Computed values

Formula  Symmetry  Case  Functional  Remark  Result
HfMoN2  Pnma  (100)-oriented surface, 10.9 Å thick  DFT (r2SCAN)  -  density of states within about 0.2 eV of the Fermi level 0.322 states/eV per atom
AlAu3Mn2  P4mm  neutral missing Al atom, vs. pure elements, 24 atoms/cell  DFT (PBEsol)  -  formation energy 1.14 eV
CuNi3Sn3  Cm  -  DFT (PBEsol)  -  volume 16.1 Å³ per atom
Ti2NbIn  Cmcm  (001) surface, 4.7 Å film  HSE12s  doubtful: it includes the strain energy of another functional's geometry  surface energy 1.81 J/m²
Ag8Ga  I4/mmm  -  rev-vdW-DF2  -  calculated band gap 0.00 eV
Ru12W  Im-3  Mn substitutional on Ru, site fraction 1/24  DFT (PBEsol)  -  substitution energy -0.09 eV
AgNO3  P21212  (001) surface, 5.1 Å film  DFT (LDA)  -  electron affinity 4.66 eV
LaRh4Sn6  I-42m  (001)-oriented surface, 4.8 Å thick  r2SCAN+SOC  -  density of states within about 0.2 eV of the Fermi level 0.439 states/eV per atom
AlIn3N8Sc4  R3m  -  MACE-MPA-0 (machine-learned potential)  -  elastic constant C44 97.33 GPa; Poisson's ratio (Hill average) 0.256
Al12V  Im-3  (001)-oriented surface, 3.8 Å thick  hybrid DFT (HSE06)  -  net magnetic moment 0.29 μB per atom
kieserite-type H2NiO5Se  -  -  MS-B86bl  -  largest spin moment on one atom 1.691 μB; median energy of the optical transitions 9.329 eV
HfO10V2W  P4  neutral missing vanadium atom, 28 atoms per supercell  DFT (r2SCAN)  doubtful  calculated widest gap near the Fermi level 2.073 eV